DFT results

With transition-state theory on rev-vdW-DF2//r²SCAN+rVV10, we obtain for the reaction Y(MeCp)3 → C18H20Y* + H* (by C-H scission; Y(MeCp)3 = tris(methylcyclopentadienyl)yttrium) at a full inhibitor layer of (dimethylamino)trimethylsilane (bound by SiMe3(NMe2) → SiC5H14N* + ½ H2; 2.0 per nm²), less one molecule per cell, on bare W(110) surface (surface cell area 1.48 nm², p = 10 Pa) (remark: not checked against measurements; with estimated vibrations) an Arrhenius activation energy at 250 °C, relative to the adsorbed state of 1.11 eV, a log10 of the rate constant from the adsorbed state in s⁻¹ at 250 °C of 2.4, a log10(k<sub>rev</sub>/s⁻¹) at 250 °C of 2.7 and a log10 of the reaction probability per impingement at T = 250 °C of 0.0. Calculations on the reaction Mo(PhEt)2 → Mo(PhEt)* + PhEt (Mo(PhEt)2 = bis(ethylbenzene)molybdenum) on amorphous SiO2 with 4.1 Si-CH3 per nm² (1.45 nm² cell, gas at 10 Pa) with transition-state theory on optB88-vdW//r²SCAN+rVV10 (remark: r2SCAN+rVV10 missed its lab check on sticking probabilities; a higher saddle may lie on the way; a lower path may exist; an unconfirmed saddle; from a constrained structure, not a true saddle; may include the release of crowding strain; one patch of a glass that a learned potential made; the slab may have a lower form) yield an Arrhenius activation energy at 250 °C, relative to the adsorbed state of 1.63 eV, a log10 of the rate constant from the adsorbed state in s⁻¹ at 250 °C of -1.9 and a log10 of the reaction probability per impingement at T = 250 °C of -18.7. With transition-state theory on optB88-vdW//r²SCAN+rVV10, we obtain for the reaction HfCl4 → HfCl3* + Cl* at a full inhibitor layer of butyl(dimethylamino)dimethylsilane (bound by SiMe2(nBu)(NMe2) + H* → SiC6H15* + C2H7N; 2.5 per nm²) on a-HfO<sub>2</sub> with an OH site density of 6.7 sites/nm² (surface cell area 1.19 nm², p = 10 Pa) (remark: not checked against measurements; from a constrained structure, not a true saddle; one patch of a glass that a learned potential made; the top may be a constrained point on the way into the layer; the top of the way in, as none of the reaction's own was located; with estimated vibrations) an Arrhenius activation energy at 250 °C, relative to the adsorbed state of 1.53 eV, a log10 of the rate constant from the adsorbed state in s⁻¹ at 250 °C of -3.9 and a log10 of the reaction probability per impingement at T = 250 °C of -14.7. Calculations on the reaction HfCl4 → HfCl4* (between the inhibitors) at a full inhibitor layer of ethanol (bound by EtOH → C2H5O* + ½ H2; 5.7 per nm²) on bare Ru(0001) surface (surface cell area 1.57 nm², p = 10 Pa) with transition-state theory on optB88-vdW//r²SCAN+rVV10 (remark: not checked against measurements; from a constrained structure, not a true saddle; the inhibitors move aside, over an unknown barrier; the top may be a constrained point on the way into the layer; with estimated vibrations) yield an Arrhenius activation energy at 250 °C, relative to the adsorbed state of 0.29 eV and a log10 of the rate constant from the adsorbed state in s⁻¹ at 250 °C of 9.2. With transition-state theory on rev-vdW-DF2//r²SCAN+rVV10, we obtain for the reaction AlEt3 → C6H14Al* + H* (by C-H scission; AlEt3 = triethylaluminium) at a full inhibitor layer of aniline (bound by aniline → C6H6N* + ½ H2; 5.4 per nm²) on bare Cu(111) surface (surface cell area 1.48 nm², p = 10 Pa) (remark: not checked against measurements; from a constrained structure, not a true saddle; with estimated vibrations) an Arrhenius activation energy at 250 °C, relative to the adsorbed state of 4.10 eV, a log10 of the rate constant from the adsorbed state in s⁻¹ at 250 °C of -27.0 and a log10 of the reaction probability per impingement at T = 250 °C of -40.9. Calculations on the reaction N-H* + MoF6 → N-MoF5* + HF on NH/TiN(111) (1 ML, adsorbed at the next-layer N sites) (surface cell area 0.93 nm², p = 10 Pa) with transition-state theory on optB88-vdW//r²SCAN+rVV10 (remark: r2SCAN+rVV10 missed its lab check on sticking probabilities; crowded by its periodic images; the adsorbed molecule is an ion) yield an Arrhenius activation energy at 250 °C, relative to the adsorbed state of 1.70 eV and a log10 of the rate constant from the adsorbed state in s⁻¹ at 250 °C of -5.6.